Simulation summary

We ran r2SCAN+rVV10 on YScTe₃ (No. 15) and found that its ρ_calc is 5.34 g/cc, its energy relative to competing phases is 6 meV atom⁻¹ and its crystal binding energy relative to isolated atoms is 4.77 eV atom⁻¹.
When YFe₈Co₄ (No. 139) is calculated with r2SCAN meta-GGA, the ρ_calc is 7.64 g/cc, the energy relative to competing phases is 61 meV atom⁻¹, the crystal binding energy relative to isolated atoms is 4.73 eV atom⁻¹ and the DOS at EF is 0.59 per eV per atom.
We ran DFT (PBEsol) on Cu₉Co₈Se₁₆ (No. 121) and found that its ρ_calc is 6.24 g/cc, its energy relative to competing phases is 153 meV atom⁻¹ and its DOS at EF is 0.72 per eV per atom.
When Fe₅Pd (No. 129) is calculated with r2SCAN meta-GGA, the ρ_calc is 8.61 g/cc, the energy relative to competing phases is 0 meV atom⁻¹, the crystal binding energy relative to isolated atoms is 4.62 eV atom⁻¹ and the DOS at EF is 0.64 per eV per atom.
When SmScS₂ (No. 166) is calculated with r2SCAN meta-GGA, the ρ_calc is 5.35 g/cc, the energy relative to competing phases is 28 meV atom⁻¹ and the DOS at EF is 0.47 per eV per atom.
When AlP (F-43m) is measured, the density is 2.4 g/cm³ (cubic, 300 K). When zinc-blende AlP is calculated with LAK, the ρ_calc is 2.31 g/cc and the energy relative to competing phases is -667 meV atom⁻¹.
When HgBeO₂ (No. 131) is calculated with r2SCAN+rVV10, the ρ_calc is 8.42 g/cc, the energy relative to competing phases is 272 meV atom⁻¹ and the crystal binding energy relative to isolated atoms is 4.05 eV atom⁻¹.
When Bi₂InO₂SeSCl (No. 107) is calculated with r2SCAN+rVV10, the ρ_calc is 7.48 g/cc and the crystal binding energy relative to isolated atoms is 3.67 eV atom⁻¹.
We ran r2SCAN meta-GGA on CaMgGe₂ (No. 65) and found that its ρ_calc is 3.77 g/cc, its energy relative to competing phases is 90 meV atom⁻¹, its crystal binding energy relative to isolated atoms is 3.33 eV atom⁻¹ and its DOS at EF is 0.26 per eV per atom.
When Hf4Fe7Co (P-62m) is calculated with r2SCAN meta-GGA, the ρ_calc is 11.13 g/cc, the energy relative to competing phases is 19 meV atom⁻¹, the crystal binding energy relative to isolated atoms is 5.49 eV atom⁻¹ and the DOS at EF is 0.59 per eV per atom.
When Sr2Gd2O5 (P-3m1) is calculated with r2SCAN meta-GGA, the ρ_calc is 6.74 g/cc, the energy relative to competing phases is 19 meV atom⁻¹ and the crystal binding energy relative to isolated atoms is 6.24 eV atom⁻¹.
We ran r2SCAN meta-GGA on Mg₁₉P₂N₁₀Te (No. 194) and found that its ρ_calc is 2.88 g/cc, its energy relative to competing phases is 72 meV atom⁻¹ and its crystal binding energy relative to isolated atoms is 3.64 eV atom⁻¹.
As measured, Ta (Im-3m) has a density of 16.6 g/cm³ (bulk) and a cohesive energy of 186.8 kcal/mol (298 K). When Ta (Pm-3n) is calculated with r2SCAN meta-GGA, the ρ_calc is 16.25 g/cc, the crystal binding energy relative to isolated atoms is 7.94 eV atom⁻¹ and the DOS at EF is 0.48 per eV per atom.
We ran r2SCAN meta-GGA on Pr2CoNiC2 (I41/amd) and found that its ρ_calc is 6.94 g/cc, its energy relative to competing phases is 7 meV atom⁻¹ and its DOS at EF is 0.32 per eV per atom.
We ran r2SCAN meta-GGA on BeB₂N₂ (No. 166) and found that its ρ_calc is 3.19 g/cc and its crystal binding energy relative to isolated atoms is 5.77 eV atom⁻¹.
When Cs3LiGe4 (Pnma) is calculated with r2SCAN meta-GGA, the ρ_calc is 4.10 g/cc, the energy relative to competing phases is -22 meV atom⁻¹ and the crystal binding energy relative to isolated atoms is 2.73 eV atom⁻¹.
We ran r2SCAN+U on Ru₂VO₅ (No. 15) and found that its ρ_calc is 6.63 g/cc, its energy relative to competing phases is 83 meV atom⁻¹ and its DOS at EF is 0.14 per eV per atom.
When La₃NbS₅ (No. 12) is calculated with r2SCAN+rVV10, the ρ_calc is 5.19 g/cc, the energy relative to competing phases is 57 meV atom⁻¹, the crystal binding energy relative to isolated atoms is 6.07 eV atom⁻¹ and the DOS at EF is 0.16 per eV per atom.
When Pb₃TiO₄ (No. 130) is calculated with r2SCAN+U+rVV10, the ρ_calc is 7.99 g/cc, the energy relative to competing phases is 207 meV atom⁻¹ and the DOS at EF is 0.20 per eV per atom.
When Mn₂Rh₃O₇(OH) (No. 11) is calculated with r2SCAN meta-GGA, the ρ_calc is 6.46 g/cc, the energy relative to competing phases is 38 meV atom⁻¹, the crystal binding energy relative to isolated atoms is 4.74 eV atom⁻¹ and the DOS at EF is 0.09 per eV per atom.
When In₄As₂S₃ (No. 36) is calculated with r2SCAN+rVV10, the ρ_calc is 5.11 g/cc, the energy relative to competing phases is 31 meV atom⁻¹ and the crystal binding energy relative to isolated atoms is 3.44 eV atom⁻¹.
When NaSr₃RuO₆ (No. 167) is calculated with r2SCAN meta-GGA, the ρ_calc is 5.20 g/cc, the energy relative to competing phases is -86 meV atom⁻¹ and the crystal binding energy relative to isolated atoms is 5.14 eV atom⁻¹.
When Cr₅B₄ (No. 115) is calculated with r2SCAN meta-GGA, the ρ_calc is 6.42 g/cc, the energy relative to competing phases is 46 meV atom⁻¹, the crystal binding energy relative to isolated atoms is 5.02 eV atom⁻¹ and the DOS at EF is 0.54 per eV per atom.
We ran r2SCAN meta-GGA on CaMnTe2 (P4/nmm) and found that its ρ_calc is 4.54 g/cc and its crystal binding energy relative to isolated atoms is 3.66 eV atom⁻¹.
We ran r2SCAN meta-GGA on PdB (P-1) and found that its ρ_calc is 8.50 g/cc, its energy relative to competing phases is 104 meV atom⁻¹, its crystal binding energy relative to isolated atoms is 5.25 eV atom⁻¹ and its DOS at EF is 0.26 per eV per atom.
Measurements on PdF2 (P42/mnm) find a density of 5.76 g/cm³ (tetragonal, 298 K). Measurements on PdF2 (phase not stated) find a cohesive energy of 3.46 eV per atom (heats of formation). When rutile-type PdF₂ (No. 136) is calculated with r2SCAN meta-GGA, the ρ_calc is 5.69 g/cc, the energy relative to competing phases is -92 meV atom⁻¹ and the crystal binding energy relative to isolated atoms is 3.36 eV atom⁻¹.
When La2ScN3 (P21/m) is calculated with r2SCAN meta-GGA, the ρ_calc is 6.19 g/cc and the crystal binding energy relative to isolated atoms is 6.04 eV atom⁻¹.
When Bi₂IrO₅ (No. 15) is calculated with r2SCAN+rVV10, the ρ_calc is 10.62 g/cc, the energy relative to competing phases is 34 meV atom⁻¹, the crystal binding energy relative to isolated atoms is 4.55 eV atom⁻¹ and the DOS at EF is 0.20 per eV per atom.
In experiments on SiN (phase not stated), the density is 3.17 g/cm³ (silicocyanogen, (Si2N2)x). We ran r2SCAN meta-GGA on SiN (No. 194) and found that its ρ_calc is 2.91 g/cc and its crystal binding energy relative to isolated atoms is 5.55 eV atom⁻¹.
When BaAg₄O₃ (No. 57) is calculated with r2SCAN meta-GGA, the ρ_calc is 7.07 g/cc, the energy relative to competing phases is 29 meV atom⁻¹ and the crystal binding energy relative to isolated atoms is 3.60 eV atom⁻¹.
When Sn4C (Pmma) is calculated with r2SCAN meta-GGA, the ρ_calc is 6.31 g/cc, the energy relative to competing phases is 359 meV atom⁻¹, the crystal binding energy relative to isolated atoms is 3.77 eV atom⁻¹ and the DOS at EF is 0.44 per eV per atom.
When BiRh₃S₆ (No. 14) is calculated with r2SCAN+rVV10, the ρ_calc is 6.46 g/cc, the energy relative to competing phases is 38 meV atom⁻¹ and the crystal binding energy relative to isolated atoms is 4.41 eV atom⁻¹.